Computed values

Sr₂Cd₂SbAsF₂ (Pmma), carriers: holes by HSE (remark: or more) → hole mass in HSE06, in the heaviest direction 50 mₑ